Simulation summary

Calculations on K2Sn2O3 in I213, No. 199 with r²SCAN yield a static relative permittivity of 8.9.

With r2SCAN+rVV10, we obtain for beryllium metaphosphate (BeP2O6) in Aea2, No. 41 a static relative permittivity of 3.6.